DFT results

Cs₂LiSiSe (P4̄2m) / HSE06 / calculated band gap 2.08 eV
ZnIn2GeN4 (I-42m) / r2SCAN / shear modulus 72 GPa / Young's modulus 187 GPa